Simulation summary

At the optB88-vdW on rev-vdW-DF2 geometries level, an ordered monolayer of the phosphonic acid C4H11O3P (R-PO(OH)2 → RPO3H* + ½ H2, R = butyl) on bare CoSi2(111), ending in a Si-Co-Si trilayer (4.1 molecules per square nanometre, with 2 in the computational cell) (remark: not checked against measurements; noisy by about 0.05 eV) shows a Φ_bare of 5.32 eV.
At the hybrid DFT (HSE06) level, iridium replacing aluminum in AlN (aluminium nitride) (total magnetic moment 1 μB for q = -3 and 0 μB for q = -4) (remark: an unsure charge correction) shows a transition level (-3/-4) above Ev of 5.55 eV and a transition level (-3/-4) below Ec of 0.05 eV.
According to RPBE, a single Sb adatom on bare RuAl(110) (remark: not checked against measurements) has an Eb of the adatom relative to the free atom (negative = bound) of -3.594 eV.
According to hybrid DFT (HSE06), an O vacancy with 2 neighboring O replaced by 2 N, near the a-HfO2/a-InGaZn4O7 interface (0.2 Å into the a-HfO2 from interface 1) (remark: one site in one model; one charge is only metastable; the glass itself may hold the carrier; involves a charge at which two N have bonded as N2 or its anion; the defect moves or rebonds away from this site; its depth differs with its charge; this method missed its lab check) has an E(+5/+4) − EV, with EV of amorphous InGaZn4O7 of 2.92 eV, an E(+5/0) − EV, with EV of amorphous InGaZn4O7 of 2.54 eV, an E(+4/+3) − EV, with EV of amorphous InGaZn4O7 of 2.52 eV and an E(+3/+2) − EV, with EV of amorphous InGaZn4O7 of 2.53 eV.
According to DFT (r2SCAN), InAlP2:S (space group P-4m2) with S substituting 6.25% of P, [S_P] = 1.4×10²¹ cm⁻³ (ordered alloy, periodically repeated neutral dopants, lattice constants fixed at the undoped r2SCAN values, no SOC) (remark: not checked against measurements) has a computed intrinsic band gap of the host material of 1.919 eV.
At the rev-vdW-DF2 level, 6L WSe2 (AbA/CaC/AbA/BcB/CaC/AbA) (site order: bottom to top, uppercase = anion) (remark: not checked against measurements) shows a valence band edge Ev relative to the vacuum above the top surface of -5.168 eV and a conduction band edge Ec relative to the vacuum level on the upper side of -4.189 eV.
According to B3LYP-D4/C-PCM with no outer waters, [Hf(C3H4O3)(OH)4]²⁻(aq) (distorted octahedral, singlet, ligand bound by 1 alcohol O and 1 carboxyl O; ligand, in any protonation state: L-lactate) has a Hf–O bond length to the ligand's alcohol group of 2.079 angstrom, a length of the bond between Hf and the carboxyl O of the ligand of 2.261 angstrom, a length of the shortest Hf–OH bond of 2.074 angstrom and a greatest hafnium–oxygen distance to coordinated OH⁻ of 2.098 angstrom.
At the rev-vdW-DF2//r²SCAN+rVV10 level, the etch step (*Ge)2(*GeH)Si(OH) + HF(g) + H2O(g) → (*Ge)2SiF(OH) + *GeH2 + H2O(g) (HF breaking the Si-Ge dimer bond, with H2O as the proton's relay) on Si0.5Ge0.5(100) with each Si–Ge dimer capped by OH at Si and H at Ge, alternating sides along the row (attack on the 2.46 Å bond of the Si with pre-reaction bonds to O (1.66 Å) and Ge (2.39, 2.39, 2.46 Å), in a cell of 1.22 nm²) (remark: r2SCAN+rVV10 missed its lab check on barriers; one random arrangement of the alloy) shows an energy barrier from the adsorbed reactants to the transition state of 0.80 eV, a TS energy relative to isolated reactants of -0.41 eV, a reverse barrier from an intermediate of 1.41 eV and a ΔE_overall (maximum of later-state minus earlier-state energy, incl. desorption) of 0.80 eV.
According to r²SCAN+rVV10//rev-vdW-DF2, Pt(CH3)2(CO) adsorbed on Pt(111) (remark: the same calculation in rev-vdW-DF2 missed its lab check) has a reaction energy to form it from solid platinum and gaseous CH4, H2O and H2 of 2.47 eV.
At the DFT (r2SCAN) level, an O atom (bonded to 1 In, 1 Ga and 1 Zn; 2.90 Å from the defect) at an O vacancy (charge 0; the missing O was bonded to 3 In and 1 Zn; nearest metals Zn at 1.9 Å, In at 1.9 Å, In at 2.1 Å, In at 2.3 Å and Ga at 3.3 Å) in amorphous In-Ga-Zn oxide (In:Ga:Zn = 2:1:3) (remark: not checked against measurements; a learned potential made the glass; with the core hole its sign may differ) shows an initial-state O 1s core-level binding energy shift relative to the O average in the defect-free film of 0.16 eV and an initial-state contribution to the O 1s binding energy shift, referenced to the same atom with no defect present of 0.10 eV.
At the hybrid DFT (HSE06) level, tantalum replacing hafnium next to nitrogen replacing oxygen in ordered Hf0.5Zr0.5O2 (Pc) (polar orthorhombic phase, Hf and Zr in alternate (001) planes, charge +1, spin 1/2, on the O site with 2 Hf and 1 Zr at a mean 2.11 Å, about C1 symmetry, nucleus: Hf with 6 O at 2.03 to 2.24 Å and 1 N at 2.25 Å, 2.25 Å from the atom with the most spin) (remark: hardly checked against measurements for such a metal; this charge is never the stable one; the isotropic part lacks core polarization) shows a ¹⁷⁷Hf Fermi contact hyperfine interaction of -15.6 MHz and a ¹⁷⁷Hf anisotropic hyperfine parameter b (A∥ = a + 2b) of -0.59 MHz.
At the RPBE//rev-vdW-DF2 level, COOH(ads) on F-precovered Mo(321) with an F areal density of 10.8 × 10^14 cm⁻² (supercell area of 1.11 nm²) (remark: the same calculation in rev-vdW-DF2 missed its lab check on clean surfaces; the layer rearranges into a higher form than its reference, and a lower one may exist) shows an E_f [H2O(g)/CH4(g)/H2(g) reference] of 2.75 eV and a change in adsorption energy relative to the clean surface (positive = weaker binding) of 1.53 eV.
At the PBE0-D3(BJ)//ωB97X-D3(BJ) level, gaseous MgCp(iPr) (name: (cyclopentadienyl)(isopropyl)magnesium) (remark: not checked against measurements) shows a vertical ionization energy of 7.86 eV and an adiabatic ionization potential of 7.10 eV.
According to LAK on r²SCAN+rVV10 geometries, 2H-MoSe2 (P63/mmc) with F on 6.25% of the Se sites (2.0×10²¹ cm⁻³) (bulk layered crystal, periodic array of neutral dopants, at the undoped r2SCAN+rVV10 lattice, site symmetry m, no spin-orbit coupling) (remark: not checked against measurements; another form is close in energy, and other methods may prefer it; one dopant per cell can't show mixed charge states) has a number of free carriers each dopant contributes to the host bands of 0.00.
According to hybrid DFT (HSE06), O on P's site next to Si on Ga's site in zinc-blende GaP (F-43m) (charge -1, spin 1/2, about C1 symmetry, nucleus: P with 4 Ga at 2.35 to 2.57 Å, 2.57 Å from the atom with the most spin) (remark: this charge is never the stable one; the isotropic part lacks core polarization) has a weakest principal phosphorus-31 hyperfine coupling of 243 MHz, a median-magnitude eigenvalue of A(³¹P) of 251 MHz and a ³¹P principal hyperfine coupling constant (largest in magnitude) of 267 MHz.
According to rev-vdW-DF2 with HSE06 band edges, molybdenum replacing bismuth in monoclinic BiSbTe3 (P2/m) (chemically ordered alloy, elemental reservoirs (Δμi = 0 for all species)) (remark: an unsure finite-size correction; not checked against measurements) has a formation energy (EF = Eg/2) of 1.38 eV and a thermodynamically stable charge state at EF = E_VBM + Eg/2 of 0.00 e.
According to LAK on r²SCAN geometries, an O atom (bonded to 1 In and 3 Zn; 2.74 Å from the defect) at interstitial H (charge -1; as H on metal; nearest metals In at 1.9 Å, In at 2.0 Å, In at 2.2 Å, In at 3.0 Å and Zn at 3.3 Å) in amorphous indium-zinc oxide (2:1 In:Zn) (remark: such values missed their lab check; a learned potential made the glass; usually not the lowest form at this charge; includes a lasting rearrangement of the glass) has a ¹⁷O QCC (C_Q) of -1.82 MHz.
At the r²SCAN + T-matrix and Boltzmann transport level, platinum replacing zinc in ZnO (zinc monoxide) (charge state -1, 1 unpaired electron, off-centre Pt, no phonon scattering by free carriers, 1×10^20 cm^-3 defects, averaged over crystal directions) (remark: this method missed its lab check on dopants that give free carriers; the defect's scattering is probably a little low; leaves out scattering by the defect's spin or reorientation) shows a 300 K lattice thermal conductivity with phonon MFPs boundary-limited to 20 nm of 8.16 W/mK, a 300 K lattice thermal conductivity with phonon MFPs boundary-limited to 100 nm of 12.7 W/mK and a 300 K lattice thermal conductivity with phonon MFPs boundary-limited to 1000 nm of 16.1 W/mK.
According to r²SCAN+rVV10, the Mo(110)/w-Al0.67Sc0.33N(0001)/Mo(110) capacitor in short circuit (8 cation planes thick, ordered alloy with zigzag chains of the rarer cation, bcc Mo strained to fit the film, abrupt single-domain model, with 1 N removed and 1 O added for each outermost cation at its top interface, polarized toward the top interface, at the interface that the polarization points toward) (remark: not checked against measurements; the film reconstructed here) has a height of the first electrode layer above the film's outermost cations of 2.33 angstrom, a rumpling of the electrode's first atomic plane of 0.15 angstrom, a Bader charge per unit area of the electrode half nearer the interface of -5.24 e/nm², an average net Bader charge of the outermost O in the film of -1.63 e and a maximum vertical offset Δz of the film's O from its outermost cations (positive toward the electrode) of -0.79 angstrom.
According to BEEF-vdW on rev-vdW-DF2 geometries, an ordered monolayer of the alkyne C8H6 (R-C≡CH → RCC* + ½ H2, R = phenyl) on pristine (111) facet of Rh (3.22 molecules per square nanometre, with 1 in the computational cell) (remark: not checked against measurements) has an energy change per molecule on reaction of the gas with the uncoated surface (negative if energy is released) of -1.76 eV and a Φ_bare of 5.37 eV.
At the ωB97M-V/C-PCM//B3LYP-D4 level, the aqueous reaction H2O + AlCl2(NH2)(H2O) → NH3 + AlCl2(OH)(H2O) (undissociated molecules at 1 mol/L in pure water, no explicit solvent) (remark: checked against only a few measurements) shows a free-energy change ΔG from reactants to products at 25 °C of 36.1 kJ/mol.
According to r²SCAN+rVV10, a lone P adatom on an octahedrally coordinated (1T) HfS2 monolayer (remark: not checked against measurements) has an Eb of the adatom relative to the free atom (negative = bound) of -1.166 eV.
At the DFT (r2SCAN) level, interstitial He at the Si core of the basal 90° Shockley partial in SiC (P63mc) (4H polytype, Burgers vector 1/3⟨1-100⟩, line along ⟨11-20⟩, glide plane (0001), core structure: glide set, with the single-period reconstruction, one defect per 12.3 Å of line) shows a shortest interatomic distance to He at the core in charge state 0 of 2.13 angstrom, a Löwdin charge on He at the dislocation core in charge state 0 of 0.09 e, a distance from the dislocation core center to the most stable site, q = 0 of 2.5 angstrom and a percentage excess in Voronoi volume, in the pristine core, at its preferred site in charge state 0 of 2.9 %.
According to harmonic transition-state theory on RPBE//rev-vdW-DF2, the reaction Hf(NH2)CpCl2* → Hf(HCl)Cp(NH)Cl* on Hf/N-terminated HfN(100) (remark: probably too high; no saddle, and the path may rise further) has a log10(kf/s⁻¹) at 200 °C of -14.4, a log10(kf/s⁻¹) at 300 °C of -9.4, a log10(kf/s⁻¹) at 400 °C of -5.8 and a lg(k_rev/s⁻¹) at 300 °C of 13.1.